formula & space group & system & theory & remark & result \\
\hline
decomposition of chemisorbed or physisorbed SiFI to surface-bound SiI and F on Co/Si-terminated CoSi2(110) & - & - & RPBE//rev-vdW-DF2 & - & activation barrier from the adsorbed reactant 0.74 eV \\
zinc-blende gallium arsenide & F-43m & Si–vacancy defect pair (SiGa–VAs), charge +1, spin 1/2, about Cs symmetry, nucleus: Si with 3 As at 2.39 Å, part of the defect and with the most spin & PBEsol on HSE06 geometries & this charge is never the stable one; the isotropic part lacks core polarization & isotropic ²⁹Si hyperfine coupling a -473 MHz; axial ²⁹Si hyperfine coupling b (A∥ = a + 2b) -33.2 MHz \\
polar Pca2₁ phase of Hf0.75Zr0.25O2 with 12.5 cat.% Y and compensating vacancies on 3.12% of O sites & - & stress-free, single Hf21Zr7Y4O62 special quasirandom structure, collective polarization reversal through the Pbcm intermediate with oxygen crossing the cation planes & r2SCAN+rVV10 & - & mean travel of the anions relative to the cations 0.767 Å; effective charge of an anion over its travel -2.01 e \\
product adduct in the gas-phase ligand-exchange reaction of Rh(CH2CHCH2)3 with GeH4 to give RhH(CH2CHCH2)2 and GeH3CH2CHCH2 & - & calculated as a singlet & ωB97M-V//ωB97X-D3(BJ) & not checked against measurements & enthalpy at 298 K relative to the separated reactants -9.1 kJ/mol \\
m-zirconia & - & C–Ga defect pair (CO–GaZr), most stable geometry for each charge state & DD-r2SCAN & its two charges lie on unlike sites or axes; not checked against measurements & transition level above valence band (+1/-3) 3.85 eV; pressure coefficient of the transition level's height above the valence band (+1/-3) 21 meV/GPa; pressure coefficient of the transition level's depth below the conduction band (+1/-3) -20 meV/GPa \\
OH-functionalized amorphous SiO2 (4.1 groups/nm²) & - & reaction O-H* + Si2Cl6 → O-SiCl3* + SiHCl3 (first ligand exchange; SiCl3 = trichlorosilyl), computational cell spanning 1.45 nm^2 & transition-state theory on HSE06-D3(BJ)//r2SCAN+rVV10 & r2SCAN+rVV10 missed its lab check on barriers; a lower path may exist; one patch of a glass that a learned potential made & log10 of the rate of crossing the barrier in s⁻¹ (from the gas at 1 Torr, per free site, 100 °C) -10.7; log10 of the rate of crossing the barrier in s⁻¹ (from the gas at 1 Torr, per free site, 200 °C) -8.5; log10 of the rate of crossing the barrier in s⁻¹ (from the gas at 1 Torr, per free site, 300 °C) -7.1; log10 of the rate of crossing the barrier in s⁻¹ (from the gas at 1 Torr, per free site, 400 °C) -6.0; log10 of the rate constant of crossing the barrier in s⁻¹ (from the adsorbed state, 100 °C) -9.9; log10 of the rate constant of crossing the barrier in s⁻¹ (from the adsorbed state, 200 °C) -5.3 \\
the aqueous equilibrium [Sn(C2H4NO2)(H2O)2]⁺ ⇌ [Sn(C2H4NO2)(OH)(H2O)] + H⁺ & - & ligand, in any protonation state: glycinate & ωB97M-V/SMD//B3LYP-D4 with 12 explicit outer waters & this method missed its lab check; the method's mean absolute error on like measurements is 1.6 log units & pKa at 25 °C 3.1; standard Gibbs energy of reaction at 25 °C 18.0 kJ/mol \\
gaseous IrO(EtCp)(CO) & - & - & PBE0-D3(BJ)//ωB97X-D3(BJ) & strong spin-orbit coupling is left out & energy of the triplet relative to the singlet 30.6 kJ/mol \\
O_i defect in amorphous In-Ga oxide, cation ratio In:Ga = 1:1 & - & site whose q = 0 relaxed structure is a peroxide, cation distances 2.00 Å (Ga) and 2.16 Å (In) for one O, 2.22, 2.34 and 2.53 Å (all In) for the other & HSE06 hybrid DFT & a learned potential made the glass; not checked against measurements, and a related check on crystals missed; a single hole may be bound too weakly; one site in one model; includes a lasting rearrangement of the glass & transition level below conduction band (0/-1) 0.60 eV; transition level below conduction band (-1/-2) 1.83 eV; transition level above valence band (-1/-2) 0.94 eV \\
cyclo[C(CH2CH3)(O)CHCCCH]_ad → CH3CH2C(O)CHCCCH_ad on the (100) surface of Ir & - & - & optB88-vdW//rev-vdW-DF2 & the same calculation in rev-vdW-DF2 missed its lab check & activation barrier from the adsorbed reactant 0.96 eV \\
dissociation of adsorbed CH3CHCH3 into adsorbed CH3CCH3 and H on Ni/Si-terminated NiSi(010) (b < a < c setting) & - & - & harmonic transition-state theory on RPBE//rev-vdW-DF2 & - & log10 of the forward rate constant in s⁻¹ (200 °C) 1.4; log10 of the forward rate constant in s⁻¹ (300 °C) 3.5; log10 of the forward rate constant in s⁻¹ (400 °C) 5.0; log10 of the backward rate constant in s⁻¹ (300 °C, per site at unit coverages) 4.7 \\
near-interface Ge dangling bond backed by three Ge, GeO2 on Ge(001) & - & 1.5 Å into the Ge from interface 2, total charge 0, reaction: Ge• + HF → Ge-F + H & r2SCAN meta-GGA & one path at one site in one model; the released atom ends up bonded, not free; only H's modes are counted; not checked against measurements & zero-point correction to the forward barrier (with hydrogen) -0.200 eV; zero-point correction to the forward barrier (with deuterium) -0.141 eV; zero-point correction to the reverse barrier (with hydrogen) -0.116 eV; zero-point correction to the reverse barrier (with deuterium) -0.082 eV; zero-point correction to the reaction energy (with hydrogen) -0.083 eV; zero-point correction to the reaction energy (with deuterium) -0.059 eV \\